CoLa5Sn (No. 123), Rh_Co center, 1 in 4
functional: r²SCAN
substitution energy: -1.71 eV

SrPb4S5 (Immm)
functional: PET-OMat-S (machine-learned potential)
ΔEf: -0.87 eV per atom

B2BaIrRh (No. 119)
functional: PBEsol
lowest zone-center optical phonon frequency (negative if imaginary): 78.06 1/cm

MoTa3 (No. 129), V_Mo⁰ center, 32-atom cell, Ta-rich
functional: PET-OMat-S (machine-learned potential)
defect formation enthalpy ΔHf: 2.49 eV

Pd2PtSn3Y3 (No. 157), Pd_Y⁰ center, 27-atom cell, from the pure elements
functional: PBEsol
defect formation enthalpy ΔHf: 2.68 eV

Ag6Ba2Sr (No. 162), C_i⁰ center, 27-atom cell, from the pure elements
functional: r²SCAN
defect formation enthalpy ΔHf: 3.29 eV

BaCu3O4 (Cmmm), Sb substituting for Cu (site 2 of 2), 1 in 12
functional: HSE06
remark: doubtful
M_tot per cell: 3.998 μB
highest spin magnetic moment among all atomic sites: 0.658 μB

S11SeTa4 (No. 6)
functional: r²SCAN+D3(BJ)
average volume per atom: 18.9 Å3/atom

LiScTi2O6 (R3), Bi substituting for Ti (6-fold site), 1 in 8
functional: r²SCAN+D3(BJ)
M_tot per cell: 1 μB
highest spin magnetic moment among all atomic sites: 0.151 μB

(10-10) GaMg2 surface (No. 155), 7.7 Å film
functional: HSE12
DOS near EF (about ±0.2 eV): 0.290 states/eV per atom

(100) MgSiSr surface (No. 62), 7.7 Å film
functional: r²SCAN
calculated energy band gap: 0.25 eV

InMg3 (No. 194), V_Mg⁰ center, 24-atom cell, In-rich
functional: PBEsol
defect formation enthalpy ΔHf: 0.47 eV

Pd2TiZn (No. 139)
functional: vdW-DF-C09
ΔEf: -0.66 eV per atom

Ag2Li3O4 (No. 12)
functional: AM05
calculated energy band gap: 0.00 eV

TiV (P4/nmm), (001) surface, 6.4 Å film
functional: PBEsol
work function φ: 3.48 eV

O2Sc (No. 12)
functional: optPBE-vdW
average volume per atom: 10.9 Å3/atom

Ni8Zn3Zr (No. 156), V_Zn⁰ center (next to 12 Ni and 4 Zn), 36-atom cell, from the pure elements
functional: LDA
remark: doubtful: it includes the strain energy of another functional's geometry
defect formation enthalpy ΔHf: 2.10 eV

PtS7SeSn3 (No. 8), Sb_Sn center (next to 6 S), 1 in 6
functional: HSE06
remark: doubtful
calculated widest DOS gap near the Fermi level EF: 0.573 eV
M_tot per cell: 0.500 μB
highest spin magnetic moment among all atomic sites: 0.089 μB

YCuSTe (P21/c)
functional: optB88-vdW
remark: doubtful: it includes the strain energy of another functional's geometry
ΔEf: -1.30 eV per atom

AsGa2In2N3 (No. 8), F_i⁰ center, 32-atom cell
functional: r²SCAN
DOS near EF (about ±0.4 eV): 0.066 states/eV per atom

Al4O7V (No. 63), Vac_V⁰ center, 48-atom cell
functional: r²SCAN
M_tot per cell: 7 μB
highest spin magnetic moment among all atomic sites: 2.050 μB

HfGe2 (Cmcm), (100) surface, 9.5 Å film
functional: r²SCAN
remark: doubtful: the cell's symmetry or starting geometry may have kept it from a lower structure
film thickness (nucleus to nucleus): 7.780 angstrom

Be3O4Zn (No. 121), Hg_Zn center, 1 in 4
functional: B3PW91
calculated widest DOS gap near the Fermi level EF: 4.833 eV
calculated energy gap between occupied and unoccupied states: 4.833 eV

SeTeY2 (No. 99), Cl_Te center, 1 in 8
functional: PBEsol
DOS near EF (about ±0.4 eV): 0.503 states/eV per atom